Computed values

rev-vdW-DF2 gives CO<sub>2</sub> adsorbed on Ir(111) already carrying 7.8 CO adsorbates per square nanometre (1.03 nm² cell) a net Bader charge on the adsorbate of -0.01 e, a work function change on adsorption of -0.01 eV and a highest harmonic wavenumber of the adsorbate of 2354 cm-1.